compound, space group, system, theory, remark, result
reaction Ir(EtCp)(CO)2* + O* → Ir(EtCp)(CO)* + CO2* on Ir(111), -, -, harmonic transition-state theory on RPBE//rev-vdW-DF2, "an adsorbate's ring lies on the surface, and has nearly left its metal; only an estimate, as no saddle converged", "log10(kf/s⁻¹) at 200 °C, per site at unit coverages 11.3; log10(kf/s⁻¹) at 300 °C, per site at unit coverages 11.8; log10(kf/s⁻¹) at 400 °C, per site at unit coverages 12.2"
PdCu, Pm-3m, "tensile loading in the [100] direction, uniaxial stress state", r2SCAN meta-GGA, past the first instability in r2SCAN, energy relative to the unstrained structure at 3.1% tensile strain 1.9 meV atom⁻¹; energy relative to the unstrained structure at 3.8% tensile strain 2.6 meV atom⁻¹; energy relative to the unstrained structure at 4.4% tensile strain 3.4 meV atom⁻¹; energy relative to the unstrained structure at 5% tensile strain 4.2 meV atom⁻¹; energy relative to the unstrained structure at 5.6% tensile strain 5.1 meV atom⁻¹; energy relative to the unstrained structure at 6.2% tensile strain 5.9 meV atom⁻¹
hexagonal La2O3, -, "defect pair of N replacing O and Zr replacing La (N_O–Zr_La), charge +3, spin 1/2, on the O site with 4 La at a mean 2.39 Å, about C1 symmetry, nucleus: O with 1 Zr at 2.17 Å and 3 La at 2.38 to 2.47 Å, 2.81 Å from the atom with the most spin", r2SCAN on HSE06 geometries, -, e²qQ/h for ¹⁷O 0.99 MHz; net spin within the atom's Voronoi cell 0.024 electrons
"structurally rearranged, initially clean (001) face of monoclinic ZrO2 with 2.8 oxygen atoms per square nanometer each replaced by 2 Br", -, "removal of one surface atom as ZrBr4(g), surface area of 1.07 nm² per cell", HSE06//r2SCAN+rVV10, "not checked against measurements; a rebuilt layer, which a real surface needn't reach; an upper bound", "lowest removal energy found among the sites, with any ligands supplied by the surface 2.90 eV"
quartz (SiO2), P3_221, "defect pair of Mg replacing Si and an O-site vacancy (Mg_Si–V_O), overall spin moment 0 μB when the defect charge is 0, 1 μB when it is -1, metastable arrangement when it is -1", DD-r2SCAN, -, (0/1-) acceptor level above the valence band 7.17 eV; (0/1-) acceptor level below the conduction band 3.41 eV
corundum (Al2O3), -, "defect pair of Y replacing Al and Zr replacing Al (Y_Al–Zr_Al), charge 0, spin 1/2, about C3 symmetry, nucleus: Zr with 6 O at 2.05 to 2.16 Å, part of the defect and with the most spin", r2SCAN on HSE06 geometries, "hardly checked against measurements for such a metal; the orbital term is left out, and may be large; the isotropic part lacks core polarization; in a test radical the isotropic part was over 25% off the all-electron value", anisotropic component (A∥ − A_iso)/2 of the ⁹¹Zr hyperfine tensor -14.5 MHz
Pca2_1 Hf0.5Zr0.5O2 (001) slab in vacuum (6 cation layers), -, "polar axis along c, alternating Hf/Zr layers, uptake of 3 H2O per 26 Å² on each face, face polarity labels taken from the as-cut slab", r2SCAN+rVV10, "not checked against measurements; the film left that phase as it relaxed, and what it became depends on the search", ⟨M–O⟩ bond length of 3-coordinated O at the positive polar (P⁺) termination 2.08 Å; ⟨q_Bader⟩ of O_3c at the positive polar surface -1.29 e
wurtzite GaN, P6_3mc, "defect pair of Sc replacing Ga and a N interstitial (Sc_Ga–N_i), charge +2, spin 1/2, about Cs symmetry, nucleus: Sc with 6 N at 2.02 to 2.40 Å, part of the defect, 2.36 Å from the atom with the most spin", r2SCAN on HSE06 geometries, -, net spin within the atom's Voronoi cell 0.024 electrons